Calculated properties

RuCo2Ni (space group R3m, No. 160), (11-20) surface, 7.6 Å thick film by DFT-r2SCAN (remark: doubtful) → work function 4.31 eV
Mg5La2Y (space group I4/mmm, No. 139), (1 1 0) surface, 12.9 Å thick film by r2SCAN+SOC → work function 3.29 eV
Sc4Co2Au (space group R-3m, No. 166), (0001) surface, 21.3 Å thick film by MS-B86bl → work function 2.57 eV
BaAu6Ge (space group R-3m, No. 166), (11-20) surface, 10.2 Å thick film by r2SCAN+D3(BJ)-ATM → work function 4.55 eV
BaPt4Si4 (space group I4/m, No. 87), (1 0 0) surface, 8.4 Å thick film by r2SCAN+SOC → work function 4.21 eV
CrPd4 (space group I4/m), (110) surface, 4.3 Å film by MVS (remark: not the ground state) → work function 4.60 eV
Fe4Co (space group Fmmm, No. 69), (0 1 0) surface, 7.9 Å thick film by r2SCAN+rVV10 → work function 4.99 eV
Sr2MgZn, slab cut parallel to the (110) plane, thickness t ≈ 14 Å (ordered-cell indices), Hg substitution at the outermost Zn sites by DFT-HSE06 → work function 2.75 eV